DFT results

The neutral V_Al defect in Al2Sc2YN5 (C2/m) (30-atom cell, from the pure elements) was studied in PET-OMat-S (machine-learned potential), where its formation energy equals 7.02 eV.

Within SevenNet-l3i5 (machine-learned potential), the neutral V_O defect (site 2 of 6) in ordered Hf0.75Zr0.25O2 (Amm2) (24-atom cell, from the pure elements) is found to have a formation energy of 6.06 eV.

The neutral Be_P defect (site 3 of 3) in Be4AgLi3P4 (I4mm) (24-atom cell, from the pure elements) was studied in PBE, where its formation energy equals 2.62 eV.

Within PET-MAD-S 1.6 (machine-learned potential), the neutral V_Sb defect in ordered InSb0.75As0.25 (P-43m) (32-atom cell, from the pure elements) is found to have a formation energy of 2.44 eV.

Within MACE-MPA-0 (machine-learned potential), the neutral V_Pb defect in SnTiPb2O6 (I4mm) (30-atom cell, from the pure elements) is found to have a formation energy of 3.80 eV.

Within PET-OMat-S (machine-learned potential), the neutral V_Si defect (6-fold site) in ReNbSi (P31m) (27-atom cell, from the pure elements) is found to have a formation energy of 1.70 eV.

Within PBEsol, the neutral Zn_Mg defect (site 2 of 2) in ordered Mg0.6Zn0.4O (I4/mmm) (50-atom cell, from the pure elements) is found to have a formation energy of 2.76 eV.

Within MACE-MPA-0 (machine-learned potential), the neutral V_Ti defect in tausonite (STO) (40-atom cell, from the pure elements) is found to have a formation energy of 14.62 eV.

A neutral Se vacancy in skippenite (Bi2Se2Te) (R-3m) (35-atom cell, from the pure elements) was studied in PET-OMat-S+D3(BJ) (machine-learned potential), where its formation energy equals 1.69 eV.

Within PBE, the neutral O_i defect in silicon (Si) (I41/amd) (under +1% of biaxial strain in the (001) plane, 32-atom cell, from the pure elements) (remark: doubtful) is found to have a formation energy of -2.35 eV.

The neutral V_Cl defect (1-fold site) in Sn2KCl5 (Fmmm) (32-atom cell, from the pure elements) was studied in r2SCAN (remark: doubtful: it includes the strain energy of another functional's geometry), where its formation energy equals 2.86 eV.

The neutral V_Cd defect (6-fold site) in Mn3Cd2O8 (P63mc) (26-atom cell, from the pure elements) was studied in PBE, where its formation energy equals 3.55 eV.

The neutral Ta_Nb defect in ordered Ta0.5Nb0.5C (P4/mmm) (32-atom cell, from the pure elements) was studied in PET-MAD-S 1.6 (machine-learned potential), where its formation energy equals -0.09 eV.

Within LDA, the neutral Se_Pb defect in ordered PbS0.5Se0.5 (R-3m) (28-atom cell, from the pure elements) (remark: doubtful: it includes the strain energy of another functional's geometry) is found to have a formation energy of 2.40 eV.

Within PET-MAD-S 1.6+D3(BJ) (machine-learned potential), the neutral V_Se defect (3-fold site) in ordered Sb2Se1.5Te1.5 (P-1) (30-atom cell, from the pure elements) is found to have a formation energy of 1.76 eV.

A neutral Ti-on-Zr antisite in ZrTiSi4 (Amm2) (30-atom cell, from the pure elements) was studied in PBE, where its formation energy equals 0.48 eV.

A neutral Sb interstitial in BiSb3S3Te3 (P1) (30-atom cell, from the pure elements) was studied in LDA (remark: doubtful: it includes the strain energy of another functional's geometry), where its formation energy equals 1.92 eV.

Within r²SCAN+D4, the neutral F_i defect in cinnabar-type mercuric telluride (under +2.25% of biaxial strain in the (0001) plane, 24-atom cell, Te-rich) (remark: doubtful: it includes the strain energy of another functional's geometry) is found to have a formation energy of -1.46 eV.

Within PET-OMat-S+D3(BJ) (machine-learned potential), the neutral V_C defect in calcium acetylide (CaC2) (I4/mmm) (48-atom cell, Ca-rich) is found to have a formation energy of 3.00 eV.

Within PET-OMat-S (machine-learned potential), the neutral Pb_Se defect in B1 lead(II) selenide (32-atom cell, Pb-rich) is found to have a formation energy of 1.46 eV.

Within LDA, the neutral Ge_Sn defect (site 2 of 2) in SnGe2 (P3m1) (24-atom cell, Ge-rich) is found to have a formation energy of 0.13 eV.

Within PET-OMat-S (machine-learned potential), a neutral Te vacancy (next to 1 Bi and 2 Sb) in a sheet of BiSbTe3 (20-atom cell, from the pure elements) is found to have a formation energy of 1.39 eV.

Within SevenNet-0 (machine-learned potential), the neutral V_Sn defect in ordered Sn0.0625Ge0.8125Si0.125 (P3m1) (64-atom cell, from the pure elements) is found to have a formation energy of 0.70 eV.

The neutral Hf_Mo defect in MoHfN2 (P-6m2) (36-atom cell, from the pure elements) was studied in PW91 (remark: doubtful: it includes the strain energy of another functional's geometry), where its formation energy equals -4.11 eV.